DFT results

With DFT (PBEsol), we obtain for Sc₂AlN₃ (I4/mmm) (uniaxial strain ε = +1.5% along [001]) a volume of 10.4 Å3/atom.